First-principles data

According to the study of doping limits (r2SCAN, against HSE06's band edges), Ac₃Ag₃Bi₄ [I4̄3d] has an E_C − E_F at the n-type doping limit of 0.33 eV and a Fermi-level limit for hole doping, measured upward from the top of the valence band of -0.32 eV.

At the r2SCAN meta-GGA level, LaMg₂Ni [Cmcm] shows a net magnetization of 0.00 μB per atom.

At the r2SCAN+rVV10 level, Si₇C [P4̄3m] shows an atomic volume of 17.2 Å³/atom.

According to r2SCAN+rVV10, Rb₂NaInCl₆ [Fm3̄m] has a shear modulus G of 14 GPa and an E-modulus of 37 GPa.

At the r2SCAN meta-GGA level, Li2HfMoO6 [R3] shows a theoretical smallest direct band-gap energy E_g,dir of 3.00 eV.

According to HSE06 hybrid DFT, LiScTeSe [P3m1] has a theoretical band-gap energy of 1.82 eV.

According to r2SCAN meta-GGA, YAgSb₂ [P4/nmm] has a K_0 of 70 GPa.

According to HSE06 hybrid DFT, a neutral O vacancy in AgReO4 [I41/a] (O-rich) has a formation energy of 3.47 eV.